When a nearest-neighbor In_Ga–Fe_Ga pair in wurtzite GaN (P6_3mc, no. 186) (charge +1, spin 2, about Cs symmetry) is calculated with r²SCAN on HSE06 geometries, the total net spin on iron atoms is 3.55 electrons, the total net spin on gallium atoms is 0.14 electrons, the total net spin on indium atoms is 0.01 electrons and the total net spin on nitrogen atoms is 0.30 electrons.